Calculated properties

[PBE0-D3(BJ)] gas-phase reaction AsCl2(OMe) → AsCl2 + OMe (remark: not checked against measurements): bond dissociation energy at 298 K (as an enthalpy) = 291.5 kJ/mol, ΔS of reaction at T = 298 K and p = 1 bar = 171 J/(mol K)
[r2SCAN-D4//PBE0-D3(BJ)] gas-phase reaction Al(MeCp)3 → Al(MeCp)2 + MeCp (remark: not checked against measurements): bond dissociation energy at 298 K (as an enthalpy) = 248.1 kJ/mol
[CCSD(T)//PBE0-D3(BJ)] the gas-phase reaction TiCl4(CO) → TiCl4 + CO (remark: not checked against measurements): bond dissociation energy at 298 K (as an enthalpy) = -3.5 kJ/mol
[PBE0-D3(BJ)] gas-phase reaction BMe(OH)2 → BMe(OH) + OH (remark: not checked against measurements): bond dissociation energy at 298 K (as an enthalpy) = 598.5 kJ/mol, ΔS of reaction at T = 298 K and p = 1 bar = 162 J/(mol K)
[PBE0-D3(BJ)] the gas-phase reaction Hf(NMe2)3(OPh) → Hf(NMe2)3 + OPh (remark: not checked against measurements): bond dissociation energy at 298 K (as an enthalpy) = 430.7 kJ/mol, ΔS of reaction at T = 298 K and p = 1 bar = 170 J/(mol K)
[CCSD(T)//PBE0-D3(BJ)] gas-phase reaction Te(NHMe)2 → Te(NHMe) + NHMe (remark: not checked against measurements): bond dissociation energy at 298 K (as an enthalpy) = 207.3 kJ/mol
[ωB97M(2)//PBE0-D3(BJ)] gas-phase reaction Rh(allyl)(chd) → Rh(allyl) + chd, chd: 1,3-cyclohexadiene (remark: not checked against measurements): bond dissociation energy at 298 K (as an enthalpy) = 265.8 kJ/mol
[PBE0-D3(BJ)] gas-phase reaction Pd(PMe3)2 → Pd(PMe3) + PMe3 (remark: not checked against measurements): bond dissociation energy at 298 K (as an enthalpy) = 160.4 kJ/mol, ΔS of reaction at T = 298 K and p = 1 bar = 151 J/(mol K)
[ωB97M(2)//PBE0-D3(BJ)] gas-phase reaction SnMe3Et → SnMe2Et + Me: bond dissociation energy at 298 K (as an enthalpy) = 297.5 kJ/mol
[ωB97M(2)//PBE0-D3(BJ)] gas-phase reaction TiF3Cl → TiF3 + Cl: bond dissociation energy at 298 K (as an enthalpy) = 392.9 kJ/mol
[PBE0-D3(BJ)] gas-phase reaction SiF3(OSiH3) → SiF3 + OSiH3 (remark: not checked against measurements): bond dissociation energy at 298 K (as an enthalpy) = 571.6 kJ/mol, ΔS of reaction at T = 298 K and p = 1 bar = 154 J/(mol K)
[r2SCAN-D4//PBE0-D3(BJ)] gas-phase reaction SnMe(OMe)3 → SnMe(OMe)2 + OMe (remark: not checked against measurements): bond dissociation energy at 298 K (as an enthalpy) = 290.5 kJ/mol